Simulation summary

We ran HSE06 on PdTeO4 (space group #15) and found that its calculated direct gap Eg^dir is 2.44 eV, its calculated Eg^SOC is 2.38 eV and its calculated SOC-corrected minimum direct gap is 2.38 eV.

As measured, Cs2Nb4O11 (Pnn2) has a density of 4.785 g/cm³ (single crystal). When Cs2Nb4O11 (space group Imma) is calculated with r2SCAN, the convex hull distance ΔE_hull is 0.0 meV per atom, the cohesion energy is 6.28 eV atom⁻¹ and the crystal density is 4.72 g/cm^3.

When SrPd2Al5 (space group #71) is calculated with r2SCAN, the second-order elastic constant C11 is 138 GPa, the second-order elastic constant C12 is 58.1 GPa, the second-order elastic constant C13 is 43.3 GPa, the second-order elastic constant C22 is 154 GPa, the second-order elastic constant C23 is 61.2 GPa and the second-order elastic constant C33 is 139 GPa.

When Ba3Cu11 (space group #71) is calculated with r2SCAN, the Fermi-level DOS projected onto Ba 5d orbitals (per eV per Ba atom) is 0.65 and the Fermi-level DOS projected onto Cu 3d orbitals (per eV per Cu atom) is 0.087.

When Pd2CuGa (space group #123) is calculated with r2SCAN, the bulk resistivity times mean free path along the axis where the product is largest is 24.6 ×10⁻¹⁶ Ω m².

When TiCuAl2 (space group P4/mmm) is calculated with r2SCAN, the volume-normalised absorption cross-section of a small spherical particle in water over 400–700 nm is 12 μm²/μm³ and the volume-normalised absorption cross-section of a small spherical particle in water over 700–1350 nm is 5.0 μm²/μm³.

We ran r²SCAN+rVV10 on ZrSnSe3S (space group Pmn21) and found that its optical reflectivity R at 450 nm is 28 %, its optical reflectivity R at 550 nm is 31 %, its optical reflectivity R at 633 nm is 32 % and its optical reflectivity R at 650 nm is 33 %.

When MnN4H8Cl2 (space group C2/m) is calculated with r²SCAN+rVV10, the second-order elastic constant C46 is 2.4 GPa.